Simulation summary

We ran r2SCAN+rVV10 on the reaction OH* + EtOH → OEt* + H2O (surface group's replacement) on amorphous InGaZnO4 with 6.9 OH per nm² (1.16 nm² cell) (remark: not checked against measurements; one patch of a glass that a learned potential made) and found that its reactant adsorption energy (negative if bound) is -1.18 eV, its overall reaction energy ΔE (isolated reactants → isolated products) is 0.01 eV, its ΔE_rxn (separated reactants → separated products, best site found) is -0.17 eV, its energy of the adsorbed products relative to the separated reactants, prior to desorption is -0.85 eV and its E_des of the gas-phase product is 0.86 eV.
When an ordered alloy with Be substituting for 1 of 16 Ge atoms in Ge [Fd-3m, #227] (neutral Ge15Be cell of symmetry F-43m, in shear on (111) along [11-2], other stresses relaxed) is calculated with DFT-r2SCAN, the τ_true(γ = 21%) is 5.44 GPa, the τ_true(γ = 24.5%) is 5.90 GPa, the τ_true(γ = 28%) is 6.17 GPa, the τ_true(γ = 31.5%) is 6.29 GPa, the τ_true(γ = 35%) is 6.38 GPa and the τ_true(γ = 38.5%) is 6.33 GPa.
When the Sn-Mn pair (Sn_Ga–Mn_Ga) in wurtzite GaN (charge +1, spin 2, about C1 symmetry, nucleus: Sn with 4 N at 2.02 to 2.05 Å, part of the defect, 3.27 Å from the atom with the most spin) is calculated with DFT-HSE06 (remark: the isotropic part lacks core polarization), the smallest-magnitude ¹¹⁹Sn A-tensor principal component is -30.6 MHz, the intermediate-magnitude principal value of the ¹¹⁹Sn hyperfine tensor is -31.9 MHz and the largest-magnitude principal value of the ¹¹⁹Sn hyperfine tensor is -36.3 MHz.
We ran harmonic transition-state theory on RPBE//rev-vdW-DF2 on the reaction Ru(chd)(CO)3* → Ru(chd)(CO)2* + CO* on Ru(0001) precovered with 7.5 CO per nm² (1.59 nm² cell, chd: 1,3-cyclohexadiene) (remark: may be too fast, as any rise to the separated fragments isn't counted; the reactant is unbound in this method, so this means little) and found that its lg(k_fwd/s⁻¹) at 200 °C is 10.3, its lg(k_fwd/s⁻¹) at 300 °C is 10.9 and its lg(k_fwd/s⁻¹) at 400 °C is 11.3.
When W5Si3 [I4/mcm] (W5Si3-type structure, in shear on (110) along [1-11], other stresses relaxed) is calculated with DFT-r2SCAN, the τ_true(γ = 21%) is 18.8 GPa, the τ_true(γ = 22.8%) is 19.0 GPa and the τ_true(γ = 24.5%) is 18.9 GPa.
We ran PBEsol on HSE06 geometries on the La-Al pair (La_Hf–Al_Hf) in ordered Hf0.5Zr0.5O2 [Pc, #7] (polar orthorhombic phase, Hf and Zr in alternate (001) planes, charge -1, spin 1/2, about C1 symmetry, nucleus: Zr with 7 O at 2.06 to 2.29 Å, 3.55 Å from the atom with the most spin) (remark: this charge is never the stable one; the isotropic part is numerically unsure by about 3 MHz; the isotropic part lacks core polarization) and found that its ⁹¹Zr isotropic hyperfine coupling constant is 4.03 MHz.
We ran rev-vdW-DF2 on Cu(P(CH3)3)(acac) adsorbed on Al-terminated θ-CuAl2(001) precovered with 10.9 Al per nm² (1.83 nm² cell, acac: acetylacetonate) (remark: the surface itself rearranges; an adsorbed state may be short-lived; it may split as it lands) and found that its net charge of the adsorbed species by Bader analysis is -2.20 e, its change in work function due to adsorption is -0.76 eV and its wavenumber of the stiffest harmonic adsorbate mode is 3046 cm-1.
We ran DFT-HSE06 on Ba on In's site in wurtzite InN [P63mc] (remark: a charge may not be stable; a further charge may be stable; this method missed its lab check) and found that its most positive stable charge state is 0.00 e and its lowest stable charge state is -1 e.
We ran r2SCAN+rVV10 on a shorted capacitor of polar (Pca21) Hf0.5Zr0.5O2 (111) between Ir(111) electrodes (6 cation planes thick, ordered alloy, fcc Ir strained to fit the film, abrupt single-domain model, polarization counted from cubic fluorite, with 1/2 F added for each outermost cation at its top interface, polarized toward the top interface) (remark: the same calculation in HSE06 missed its lab check) and found that its n-type Schottky barrier with polarisation pointing away from the interface is 2.21 eV, its conduction-band offset from the electrode Fermi level (P toward the interface) is 2.48 eV, its hole Schottky barrier height with polarization pointing away from the interface is 2.44 eV and its Schottky barrier for holes ΦBp (P toward the contact) is 2.17 eV.
We ran DFT-r2SCAN on In2O3 (Ia-3) with Pb on 1.56% of the In sites (4.8×10²⁰ cm⁻³) (periodic array of neutral dopants, site beside 6 O, at the undoped r2SCAN lattice, site symmetry 2, no spin-orbit coupling) (remark: the same calculation in HSE06 missed its lab check; another form is close in energy, and other methods may prefer it; the mass is rough, as the band is strongly mixed) and found that its electron optical effective mass is 0.427 m0 and its bare plasma energy is 1.24 eV.
When the O-La pair (O_i–La_Al) in corundum (Al2O3) (charge +2, spin 1, about C1 symmetry, nucleus: Al with 5 O at 1.78 to 2.02 Å, 2.26 Å from the atom with the most spin) is calculated with DD-PBE0 on HSE06 geometries, the ²⁷Al quadrupolar coupling constant is -8.66 MHz and the atomic spin population (Voronoi partitioning) is -0.007 electrons.
We ran DFT-PBEsol on Ta at the Σ3 (112)[1-10] symmetric tilt grain boundary in fcc Ir (one solute atom per 0.72 nm²) (remark: only its sign in r2SCAN was checked against measurements) and found that its Rice-Wang change in work of separation per solute atom, solute at its most stable site on either fracture surface (negative if embrittling) is -0.35 eV.
When Ti-site Rh (Rh_Ti) in tetragonal PbTiO3 is calculated with DFT-r2SCAN, the nearest-neighbor Rh-O distance (charge state -1) is 2.00 Å, the off-centre displacement of the Rh atom at charge -1 is 0.34 Å, the nearest-neighbor Rh-O distance (charge state -2) is 2.04 Å, the off-centre displacement of the Rh atom at charge -2 is 0.21 Å, the nearest-neighbor Rh-O distance (charge state -3) is 2.02 Å and the off-centre displacement of the Rh atom at charge -3 is 0.25 Å.
When rutile TiO2 with 1 Zn for Ti and 2 F for O in 16 formula units (lowest arrangement found, stress-free, space group Cm, the ideal rutile cell's axes a ≤ b) is calculated with DFT-PBEsol (remark: not checked against measurements), the a-axis lattice constant is 4.608 Å, the length of lattice vector b is 4.608 Å, the length of lattice vector c is 2.947 Å, the V_cell/Z is 31.28 Å3 and the maximum absolute deviation of the lattice angles α, β, γ from 90° is 0.8 degrees.
When H interstitial defect in the vicinity of the orthorhombic Hf0.5Zr0.5O2(100)/a-Al2O3 interface (0.1 Å into the amorphous Al2O3 from interface 1, bonded to 1 O at charge +1, bonded to 2 Al at charge -1) is calculated with TASK (remark: one site in one model; a metastable level in HSE06; the H stays a proton, with its electrons on the stack's own atoms; the same calculation in HSE06 missed its lab check), the Et − EV (+1/0, o-Hf0.5Zr0.5O2) is 4.83 eV.
We ran r2SCAN+rVV10 on a C atom (bonded to 3 H and Si; one of 2 alike) of intact adsorbed SiMe2(NMe2)2 on pristine hexagonal La2O3(0001) (coverage 0.83 per nm²) and found that its d(C–H) is 1.09 Å, its d(C–Si) is 1.90 Å and its vertical distance above the highest heavy atom of the adsorbate-free surface is 3.8 Å.